Within r2SCAN, orthorhombic Y$_2$Si$_3$ [Cmcm] is found to have a mean Bader charge on yttrium atoms of 1.55 e and a mean Bader charge on silicon atoms of -1.03 e. orthorhombic LiAg$_2$Br$_2$Cl [Cmc2$_1$] was studied in HSE06, where its theoretical smallest direct gap equals 3.42 eV and its theoretical E$_g$^SOC equals 3.38 eV.